clean (110) facet of W, reaction SiMe(NMe2)3 → SiMe(NMe2)2* + NMe2* (SiMe(NMe2)3 = tris(dimethylamino)(methyl)silane), A = 1.13 nm² per cell by r2SCAN+rVV10 => QTAIM charge of the reacting W atom at the transition state 0.25 e, QTAIM charge of the reacting Si atom at the transition state 2.27 e, QTAIM charge of the reacting N atom at the transition state -1.31 e
Ia-3 In<sub>2</sub>O<sub>3</sub> with 9.5×10²⁰ Ti atoms/cm³ occupying 3.12% of the In positions, periodic array of neutral dopants, site beside 6 O, at the undoped r2SCAN lattice, site symmetry 2 by r2SCAN (remark: not checked against measurements; another form is close in energy, and other methods may prefer it) => mean NN distance d<sub>NN</sub> of Ti 2.024 Å, minimum nearest-neighbor bond length d<sub>min</sub> of Ti 1.938 Å, longest Ti nearest-neighbor bond length 2.157 Å, Ti off-center displacement 0.04 Å, mean undoped-host bond length at the substitution site 2.189 Å, mean lattice strain Δa/a on cell relaxation -0.080 %
free-standing Hf<sub>0.5</sub>Zr<sub>0.5</sub>O<sub>2</sub> slab (parent phase: polar orthorhombic Pca21, orientation: (001), cation layers: 2), polar axis c, Hf and Zr in alternate planes, 1×2 cell, with 1 × (O²⁻ added on the positive face and O²⁻ taken off on the negative face) per 53 Å² cell, faces named by its polarization as cut by r2SCAN+rVV10 (remark: not checked against measurements; the film left that phase as it relaxed, and what it became depends on the search) => average Bader charge on the cations of cation plane 1, counting from the surface with positive polarization charge 2.58 e, average Bader charge on the cations of cation plane 2, counting from the surface with positive polarization charge 2.58 e
amorphous hydrogenated silicon carbonitride (a-SiCN:H) containing 21 at.% hydrogen (Si<sub>46</sub>N<sub>32</sub>C<sub>26</sub>H<sub>28</sub> model), one triplet O2 molecule, at the limiting constriction of one cell, ringed by 8 Si, 4 C and 4 N atoms, centre 1.68 Å from the nearest atom of the unperturbed matrix, nearest contact O–H at 1.87 Å by rev-vdW-DF2 on r2SCAN+rVV10 geometries (remark: not checked against measurements; the glass is a bond-switching model; the search can miss sites where the gas takes an electron or reacts; for the intact gas, which may also react with the glass) => gas permeation barrier, taken as the maximum insertion energy along the easiest path through the glass with respect to the free gas 1.16 eV, energy barrier for diffusion along the easiest path through the glass (highest point minus lowest-energy site) 1.47 eV
C54 Si<sub>2</sub>Ti, relaxed using the r2SCAN functional, a the shortest axis and c the longest by HSE06 => Sharvin conductance per unit area through the (111) plane 0.618 ×10¹⁵ S/m²
amorphous SiO2 with 4.1 OH per nm², carrying the product of O-H* + Mo(NtBu)2(NMe2)2 → O-Mo(NtBu)2(NMe2)* + HNMe2, reaction Mo(NtBu)2(NMe2)* + H2 → MoH(NtBu)(NHtBu)(NMe2)*, 1.45 nm² cell by r2SCAN+rVV10 (remark: one patch of a glass that a learned potential made; the slab has a lower form) => QTAIM charge of the reacting Mo atom at the transition state 2.36 e, QTAIM charge of the reacting N atom at the transition state -1.16 e
non-crystalline In–Ga–Zn oxide with [In]:[Ga]:[Zn] = 4:1:1, O atom (bonded to 4 In; 3.85 Å from the defect) at interstitial H (charge -1; as a hydroxyl; nearest metals In at 2.4 Å, Zn at 2.6 Å, In at 2.8 Å, In at 2.8 Å and In at 3.1 Å) by LAK on r2SCAN geometries (remark: such values missed their lab check; a learned potential made the glass; metals trap two of the electrons, and in HSE06 such forms are almost never as stable as charge +1; includes a lasting rearrangement of the glass) => oxygen-17 quadrupolar coupling C_Q -2.73 MHz
gaseous OiPr, name: isopropoxyl radical by ωB97X-D3(BJ) => shortest carbon–hydrogen bond length 1.090 Å, longest C–H bond distance 1.102 Å, length of the shortest C-C bond 1.526 Å, d<sub>max</sub>(C–C bond) 1.546 Å, C–O bond length 1.374 Å
a-Si<sub>3</sub>N<sub>4</sub> surface bearing 4.3 NH<sub>2</sub> groups and 4.3 NH groups per nm², reaction MoCl5 → MoCl5* (in which the surface's Si-N bond parts), at a gas pressure of 10 Pa, in a 1.16 nm² simulation cell by transition-state theory on HSE06-D3(BJ)//r2SCAN+rVV10 (remark: r2SCAN+rVV10 missed its lab check on sticking probabilities; includes a surface proton's move; its edge-sharing tetrahedra may be unusually reactive; one patch of a glass that a learned potential made; the slab has a lower form; with estimated vibrations) => lg(k/s⁻¹) for the reaction starting from the adsorbed state, 250 °C -2.0
star-C4 adsorbed on Ir(111), star-C4: three bare carbon atoms around a fourth by rev-vdW-DF2 (remark: this method missed its lab check) => reaction energy of formation from gaseous CH<sub>4</sub> and gaseous H<sub>2</sub> 7.18 eV
hydroxylated monoclinic ZrO2(-111), with 4.5 bridging OH per nm², surface O atom (bonded to 4 Zr; 2.6 Å below the surface's top heavy atom; one of 6 alike) by HSE06 ΔSCF on r2SCAN+rVV10 geometries (remark: its lab check passed, but had no case like this) => O 1s core-electron binding energy (CEBE) relative to vacuum after calibration to a single measured line 534.61 eV, O 1s core-level shift with respect to the substrate line -0.03 eV
electron-impact fragmentation of GaCl<sub>2</sub>(AsH<sub>3</sub>) gas into the anion GaCl<sub>2</sub>⁻ and the cation AsH<sub>3</sub>⁺ by r2SCAN-D4//ωB97X-D3(BJ) (remark: not checked against measurements) => E<sub>th</sub> (thermochemical, 0 K) 7.17 eV
cobalt–selenium neutral-atom pair in isolation, state: lowest found, energy reference: free atoms by scalar-relativistic LDA (remark: not checked against measurements) => two-body interaction energy at 0.6 Å separation 807.8 eV, two-body interaction energy at 0.7 Å separation 469.2 eV, two-body interaction energy at 0.8 Å separation 277.1 eV, two-body interaction energy at 0.9 Å separation 162.7 eV, two-body interaction energy at 1 Å separation 95.32 eV, two-body interaction energy at 1.1 Å separation 56.24 eV
a 5-layer stack of WSe2 in AbA CaC BcB AbA BaB stacking, sites lettered from the bottom, anions in capitals by rev-vdW-DF2 (remark: not checked against measurements) => average electrostatic potential at the atoms of layer 2 relative to those of layer 1 (layers numbered from the bottom) 62.0 mV, average electrostatic potential at the atoms of layer 3 relative to those of layer 2 (layers numbered from the bottom) 53.4 mV, average electrostatic potential at the atoms of layer 4 relative to those of layer 3 (layers numbered from the bottom) 52.4 mV, average electrostatic potential at the atoms of layer 5 relative to those of layer 4 (layers numbered from the bottom) -9.2 mV
SiHCl* ⟶ SiCl* + H* at the Si-terminated (011) facet of PtSi (lattice constants b < a < c) by optB88-vdW//rev-vdW-DF2 (remark: the same calculation in rev-vdW-DF2 missed its lab check) => E<sub>a</sub> from the adsorbed reactant 0.52 eV
individual C atom on a suspended single-layer h-BN membrane with an isolated nitrogen monovacancy, the relaxed defect's two sides differ, and one is called the upper by r2SCAN+rVV10 (remark: barely checked against measurements) => binding energy at the most stable site (relative to the free atom, positive if bound) 11.18 eV
low-density non-crystalline InGaZnO<sub>4</sub> (mass density 5.24 g/cm³), O atom (bonded to 3 Ga; 3.46 Å from the defect) at an O vacancy holding two H (charge 0; as two H on metals; the missing O was bonded to 1 In, 1 Ga and 1 Zn; nearest metals Ga at 1.7 Å, Zn at 1.8 Å, In at 2.7 Å, Zn at 2.8 Å and In at 3.5 Å) by r2SCAN (remark: not checked against measurements; a learned potential made the glass; with the core hole its sign may differ) => initial-state O 1s core-level binding energy shift relative to the O average in the defect-free film 0.28 eV, initial-state contribution to the O 1s binding energy shift, referenced to the same atom with no defect present -0.01 eV
amorphous hydrogenated silicon with 10 at.% hydrogen content (simulated as H<sub>12</sub>Si<sub>108</sub>), one H2 molecule, in one cell's bottleneck window, ringed by 7 Si atoms, centered 1.97 Å from the nearest glass atom before guest insertion, minimum H–Si separation 1.94 Å by r2SCAN+rVV10 (remark: not checked against measurements; a learned potential made the glass; for the intact gas, which may also react with the glass) => gas permeation barrier, taken as the maximum insertion energy along the easiest path through the glass with respect to the free gas 1.60 eV, energy barrier for diffusion along the easiest path through the glass (highest point minus lowest-energy site) 1.67 eV, zero-point energy correction to the permeation barrier 0.11 eV
an isolated pair of neutral Ti and Mn atoms, lowest electronic state found, spin-unrestricted by scalar-relativistic r2SCAN => net unpaired electron count at an internuclear distance of 0.5 Å 3, net unpaired electron count at an internuclear distance of 0.6 Å 1, net unpaired electron count at an internuclear distance of 0.7 Å 1, net unpaired electron count at an internuclear distance of 0.8 Å 1, net unpaired electron count at an internuclear distance of 0.9 Å 1, net unpaired electron count at an internuclear distance of 1 Å 1
TiRuGe [Ima2], r2SCAN structure, axes c < a < b by r2SCAN => a-axis ρ₀λ figure of merit in the constant-mean-free-path approximation 24.0 ×10⁻¹⁶ Ω m², resistivity–mean free path product for transport along b, constant-λ approximation 84.5 ×10⁻¹⁶ Ω m², c-axis ρ₀λ figure of merit in the constant-mean-free-path approximation 59.0 ×10⁻¹⁶ Ω m², ρ·λ (constant-MFP model, with ρ taken as 3/Tr σ) 42.6 ×10⁻¹⁶ Ω m²
dissociative electron attachment to gas-phase GeCl<sub>3</sub>(NSi<sub>2</sub>H<sub>6</sub>) forming NSi<sub>2</sub>H<sub>6</sub>⁻ and GeCl<sub>3</sub> by B2GP-PLYP-D3(BJ)//ωB97X-D3(BJ) (remark: not checked against measurements) => E<sub>th</sub> (thermochemical, 0 K) 1.04 eV
HO<sub>2</sub>⁻-mediated Si–H bond oxidation of the SiGe model cluster Si(GeH<sub>3</sub>)<sub>2</sub>(OH)–H in aqueous solution, 3 additional explicit water molecules, 1 M etchant, stepwise oxidation by ωB97M-V/C-PCM//B3LYP-D4 (remark: this method missed its lab check; probably too high, as this functional overestimates saddles with a long O-O bond) => ΔG‡ of TS2 for H transfer with O–H formation, Si–H cleavage and O–O cleavage at 25 °C, measured from the separated reactants 48.5 kJ/mol
gaseous TiH2, name: titanium dihydride by ωB97M-V//ωB97X-D3(BJ) => spin multiplicity of the ground state 3
chromium–mercury neutral-atom pair in isolation, lowest-energy state found, separate α and β spatial orbitals by scalar-relativistic ωB97M-V (remark: unlike r2SCAN's) => net unpaired electron count at an internuclear distance of 1.2 Å 2, net unpaired electron count at an internuclear distance of 1.3 Å 4, net unpaired electron count at an internuclear distance of 1.6 Å 4